Computed values

When the (11-20) surface of CdIn4As4Se in R3m (6.5 Å film) is calculated with SOGGA, the surface energy is 0.55 J/m2.
We ran HSE06 on rhombohedral CrInO3 in No. 148 and found that its formation energy is -1.95 eV/atom.